r2SCAN meta-GGA run on LiZr₃TaN₆ [C2, no. 5] finished: cell volume per atom = 12 Å^3/atom
DD-r2SCANH with spin-orbit coupling run on CaMg2WN4 [Pmn21] finished: calculated E_gap = 5.2 eV
r2SCAN meta-GGA run on (20-1)-oriented HfZrCu surface [C2/m, no. 12] finished: E_vac − EF = 4.0 eV
r2SCAN meta-GGA run on Zr₃VBeB₇ [P3m1, no. 156] finished: r2SCAN electron-phonon resistivity at room temperature in the lowest-resistivity direction = 8.79 μΩ-cm, r2SCAN electrical resistivity anisotropy ratio (max/min) = 1.61, ρph(77 K) from Ziman's formula with r2SCAN = 0.47 μΩ-cm, r2SCAN phonon-limited TCR at room temperature = 0.509 % per K, electron transport lifetime τtr at room temperature (Drude model, r2SCAN) = 43.3 fs, unscreened plasma frequency ωp from the r²SCAN functional = 3.35 eV